First-principles data

zincblende aluminum monophosphide, nickel interstitial defect, zero net charge by HSE06 (remark: rough, as an atom is too loosely held to be harmonic) => force constant k of the Ni–P stretch (4 nearest P atoms) 1.8 eV/Å², force constant k of the Ni–Al stretch (6 nearest Al atoms) 0.2 eV/Å²